DFT results

interstitial O near the interface of Si2N2O on Si(001) (1.8 Å into the Si from interface 2, bonded to 2 Si at charge 0, bonded to 2 Si at charge -2) was studied in hybrid DFT (HSE06) (remark: one site in one model; one charge is only metastable; this method missed its lab check), where its (0/-2) charge transition level above the a-Si2N2O VBM equals 3.97 eV and its trap level (0/-2) below EC of a-Si2N2O equals 1.04 eV.